Calculated properties

## C14H10FNO2 in P-1
hybrid DFT (HSE06) results
theoretical smallest valence-to-conduction band separation at the same k-point: 3.31 eV
theoretical Eg (with SOC): 3.25 eV

## FrK2Ag3As2 in R-3m
r2SCAN+rVV10 results
theoretical smallest valence-to-conduction band separation at the same k-point: 1.19 eV
theoretical Eg (with SOC): 1.10 eV
theoretical SOC-corrected minimum direct gap: 1.10 eV